crystal, space group, functional, theoretical widest band gap in the vicinity of the Fermi level [eV], theoretical HOMO-LUMO gap [eV], expt.
ZrS3, P21/m, DD-RSH-CAM, 2.280, 2.280, "optical gap 2.2 eV (ZrSe3 type, optical absorption)"